According to PBEsol on rescaled r²SCAN geometries, cleavage on the (110) plane of gallium phosphide [F-43m] (interlayer spacing 1.93 Å at the cut, mixed Ga/P termination on both faces) (remark: not checked against measurements) has a relaxed work of separation W_sep in the 1×1 surface cell (both surfaces combined) of 1.778 J m⁻², a sum of the unrelaxed surface energies of the two cleavage faces (γ1 + γ2) of 2.86 J m⁻² and a rigid-block cohesive strength estimated at the separation of maximum traction in r2SCAN of 19.3 GPa.
At the ωB97X-D3(BJ) level, the gas-phase ligand exchange RhCp(CO)2 + AlH3 → RhH(CO)2 + AlH2Cp shows a Rh–H internuclear separation for the new bond in the first-listed product of 1.52 angstrom, a BO_Mayer(Rh–H) of the new bond in product 1 of 0.92, a first product's Hirshfeld charge on rhodium of 0.08 e, a d(Al–C) of the new bond in the second product of 2.23 angstrom, an Al-C Mayer BO (bond formed, product 2) of 1.88 and a charge on the aluminum centre in the second product by Hirshfeld partitioning of 0.40 e.
According to HSE06 ΔSCF on r²SCAN+rVV10 geometries, a C atom (in C12H31MoN4; bonded to N and 3 C; C-N 1.44 Å, C-C 1.54 Å) of the adsorbed product of the step O-H* + Mo(NtBu)2(NMe2)2 → O-Mo(NtBu)(NHtBu)(NMe2)2* on α-cristobalite SiO2(101) with 4.9 single silanols per nm² (coverage 0.61 per nm²) (remark: not checked against measurements; the product may have lower forms) has a core-level C 1s binding-energy shift (relative to C bonded to N and 3 C in gaseous Mo(NtBu)2(NMe2)2) of 1.06 eV.
According to harmonic transition-state theory on optB88-vdW//rev-vdW-DF2, the reaction SiH3OC(CH3)(CHC(CH3)(O))* → SiH2OC(CH3)(CHC(CH3)(O))* + H* on Sc/Si-terminated ScSi(010) (axes c < a < b) (remark: the same calculation in rev-vdW-DF2 missed its lab check on barriers; the program warned about an electronic state; a lower, chelated state may have been missed; it probably has a faster way to split) has a log10 of the forward rate constant in s⁻¹ at 200 °C of 9.7, a log10 of the forward rate constant in s⁻¹ at 300 °C of 10.4 and a log10 of the forward rate constant in s⁻¹ at 400 °C of 10.9.
According to harmonic transition-state theory on optB88-vdW//rev-vdW-DF2, H transfer to the surface (AlH(CH3)2F* → Al(CH3)2F* + H*) on the Al-terminated RuAl(100) slab with a preadsorbed F layer of 13.0 atoms nm⁻² (lateral cell area: 1.07 nm²) (remark: the same calculation in rev-vdW-DF2 missed its lab check on clean surfaces' barriers; the surface itself rearranges; the layer rearranges into a higher form than its reference, and a lower one may exist; no saddle, and the path may rise further) has a log10 of the forward rate constant in s⁻¹ at 200 °C of 5.3, a log10 of the forward rate constant in s⁻¹ at 300 °C of 6.4 and a log10 of the forward rate constant in s⁻¹ at 400 °C of 7.2.
At the RPBE//rev-vdW-DF2 level, the reaction SiH2I* → SiH2* + I* on Si/Ti-terminated C54-TiSi2(131) (axes a < b < c) (remark: not checked against measurements) shows a reaction energy for separately adsorbed reactants and products of -0.81 eV.
According to HSE06 on r²SCAN geometries, a Zn atom (bonded to 4 O; 3.87 Å from the defect) at interstitial H (charge +1; as a hydroxyl; nearest metals In at 2.5 Å, Ga at 2.7 Å, In at 2.7 Å, In at 2.9 Å and Ga at 2.9 Å) in In-Ga-Zn oxide (amorphous, 2:1:2 metal atomic ratio) (remark: such values missed their lab check; a learned potential made the glass) has a ⁶⁷Zn quadrupolar coupling constant C_Q of 15.4 MHz.
At the r2SCAN meta-GGA level, Si3N4 [P63/m] (β-Si3N4-type structure, in biaxial tension in (11-20), equal strains in the plane, free along its normal) (remark: on a k-mesh that may miss the band edges) shows a calculated Eg at 10% in-plane biaxial strain of 2.92 eV, a calculated Eg at 12% in-plane biaxial strain of 2.46 eV, a calculated Eg at 14% in-plane biaxial strain of 2.04 eV and a calculated Eg at 16% in-plane biaxial strain of 1.63 eV.
According to r2SCAN meta-GGA, an O atom (bonded to 1 In, 1 Ga and 2 Zn; to 1 In, 1 Ga and 1 Zn without the defect; 3.38 Å from the defect) at interstitial H (charge -1; as H on metal; nearest metals Zn at 1.7 Å, In at 1.9 Å, Zn at 2.8 Å, Zn at 2.9 Å and Zn at 3.2 Å) in In-Ga-Zn oxide (amorphous, 1:3:6 metal atomic ratio) (remark: not checked against measurements; a learned potential made the glass; usually not the lowest form at this charge; without the cell's charged background, about 0.2 eV higher per unit of positive charge; with the core hole its sign may differ) has an O 1s BE shift (initial state only) vs. mean O BE of the defect-free film of -0.16 eV and an O 1s binding energy shift in the initial-state approximation, relative to the same atom without the defect of -0.14 eV.
At the B3LYP-D4/C-PCM level, the aqueous cleavage of the Si-C bond of Si(CH2SiH3)(OH)2-CH2SiH3 (a cluster model of SiC or SiCO) by OH⁻ (3 further explicit waters, etchant at 1 mol/L, associative path) (remark: this method missed its lab check) shows a Gibbs free energy at 25 °C of the upper point relative to the lower point (points taken from the ωB97M-V barrier) of 135.4 kJ mol⁻¹.
According to ωB97M-V//r²SCAN+rVV10, the reaction Hf* + CO(g) → Hf(CO)* at a top Hf atom (originally bonded to 5 F and 1 O) on F-covered amorphous HfO2 (6.7 F atoms/nm²) (A = 1.19 nm² per surface cell) (remark: not checked against measurements; a state may be metastable; one patch of a glass that a learned potential made; the surface is metastable, as it has a lower form) has a reaction energy of the ligand uptake step of -0.34 eV.
At the r²SCAN-D4//PBE0-D3(BJ) level, the gas-phase reaction Hf(MeCp)2Me(OMe) + HF → Hf(MeCp)2MeF + MeOH (remark: not checked against measurements) shows a 298 K reaction enthalpy of -53.3 kJ mol⁻¹.
At the optB88-vdW//rev-vdW-DF2 level, the reaction CH3C(CH)CH3* → CH3C(C)CH3* + H* on Mo(110) (remark: not checked against measurements) shows a reaction energy for separately adsorbed reactants and products of -0.46 eV.
At the HSE06 on r²SCAN geometries level, a Ga atom (bonded to 4 O; 3.27 Å from the defect) at interstitial H (charge -1; as H on metal; nearest metals Zn at 1.7 Å, In at 2.0 Å, Zn at 2.4 Å, Zn at 3.1 Å and Ga at 3.3 Å) in In-Ga-Zn oxide (amorphous, 1:1:4 metal atomic ratio) (remark: such values missed their lab check; a learned potential made the glass; usually not the lowest form at this charge; the sign means little, as η is near 1) shows a nuclear quadrupole coupling constant C_Q of ⁷¹Ga of -16.5 MHz.
According to DFT (PBEsol), the band of the bend of GeH bonded to Ge and two Si (4 modes per cell) on Si0.5Ge0.5(100), with OH on each dimer's Si and H on its Ge, on alternate sides of the row (A_cell = 1.2 nm²) (remark: not checked against measurements; one random arrangement of the alloy) has an IR intensity per cell from the dynamic dipole normal to the surface of 3.0 km/mol.
At the HSE06 on r²SCAN geometries level, an O atom (bonded to 1 Ga and 3 Zn; 3.09 Å from the defect) at an O vacancy holding one H (charge +1; as H on metal; the missing O was bonded to 1 Ga and 2 Zn; nearest metals Ga at 1.7 Å, Zn at 2.2 Å, Zn at 2.3 Å, Ga at 3.2 Å and Ga at 3.4 Å) in amorphous form of InGaZnO4 (remark: such values missed their lab check; a learned potential made the glass) shows a ¹⁷O quadrupole coupling constant (C_Q) of -2.50 MHz.